Simulation summary

We ran r2SCAN on NbNiB (space group Cmcm) and found that its K_0 is 255 GPa.

When CdBe4Te5 (space group I-4) is calculated with r2SCAN, the shear elastic modulus is 34 GPa and the Young's modulus of elasticity is 84 GPa.

We ran r2SCAN on La4Ni13 (space group R-3m) (remark: the magnetic order is undecided) and found that its maximum local moment m_max is 0.46 μ_B, its spontaneous magnetization is 0.00 T, its magnitude of the spin polarisation of the Fermi-level density of states is 0.00 % and its E(lowest non-FM order) − E(FM) is 0.0 meV per magnetic atom.

When Mg2Pa2O7 (space group Fd-3m) is calculated with r2SCAN, the volume is 12.6 Å³ per atom.

When KBa2Pu2O6F (space group Cmc2_1) is calculated with HSE06, the theoretical smallest valence-to-conduction band separation at the same k-point is 2.65 eV and the theoretical band gap with SOC is 2.56 eV.

When Pt3Tl2 (space group P6_3/mmc) is calculated with r2SCAN, the K_0 is 92 GPa.

We ran r2SCAN on Ba2RuO6 (space group Fm-3m) (remark: with most of the surface rearranged) and found that its Wulff-averaged surface energy is 0.29 J/m², its flatness of the equilibrium crystal shape is 1, its elongation ratio of the Wulff shape is 1, its Wadell sphericity of the Wulff polyhedron is 0.97 and its formation energy E_f of 5 nm NPs is -1.772 eV per atom.

When a neutral Co vacancy in Mn5Co6Si (space group Immm) is calculated with r2SCAN, the vacancy-induced change in total magnetic moment is 2.57 μ_B.

When PaOs2Si2 (space group I4/mmm) is calculated with r2SCAN, the enthalpy of formation is -0.76 eV per atom.

When LiBaAgTe2 (space group I-4m2) is calculated with r2SCAN+rVV10, the volume is 28.8 Å³ per atom.

When MgHg2CdTe4 (space group I-42m) is calculated with r2SCAN+rVV10, the shear elastic modulus is 13 GPa and the Young's modulus of elasticity is 36 GPa.

We ran r2SCAN+rVV10 on orthorhombic YF3 and found that its shear elastic modulus is 60 GPa and its Young's modulus of elasticity is 156 GPa.